Computed values

Crystal & Method & Remark & Result \\
\hline
Fm-3m ErSb(100) on Pnma Mg2SiO4(100) & r²SCAN+rVV10 with HSE06 band edges & this method failed a lab check: a barrier's change between two metals on one substrate; 4f levels left out & electron injection barrier 2.59 eV; hole injection barrier 4.19 eV \\
NiAl(110) on NiSi(210) (MnP type) & r²SCAN+rVV10 & - & W$_{sep}$ 3.09 J m-2; adhesion energy W$_{ad}$ (capped at twice the metal's surface energy) 3.09 J m-2; wetting angle 57 °; metal–substrate distance 1.62 angstrom \\